Calculated properties

We ran PBEsol on r²SCAN+rVV10 geometries on a perovskite cell of 8 SrHfO3 units with co-substitution of 1 Hf by Sc and 1 O by F (most favorable arrangement found, cell and ions relaxed, space group P1, referred to pseudo-cubic axes a ≤ b ≤ c) (remark: not checked against measurements) and found that its average Born effective charge of Sc along the a axis is 4.57 e, its average Sc Born charge Z* parallel to b is 3.61 e, its site-averaged BEC of Sc along c is 4.64 e, its average Born effective charge of O along the a axis is -2.74 e, its average O Born charge Z* parallel to b is -2.61 e and its site-averaged BEC of O along c is -2.74 e.